DFT results

Within HISS, a Si interstitial in alpha-quartz SiO2 (total spin moment of 1 μB in the +3 charge state and 0 μB in the +2 charge state) (remark: one charge is never the lowest (negative U); an unsure charge correction; such barriers missed their lab check, and real ones can be far lower) is found to have a classical capture barrier from the configuration-coordinate curves (hole capture at charge +2) of 0.00 eV and a Marcus capture barrier (hole capture at charge +2) of 0.00 eV.
Within r²SCAN+rVV10, the reaction aniline → NHPh* + H* (by N-H scission, with the H going to the surface's O) on Ru(0001) with a (2×2) overlayer of 0.25 ML O in hcp hollow sites (cell footprint 1.01 nm²) is found to have a length of the new H-O bond in the product of 0.96 Å.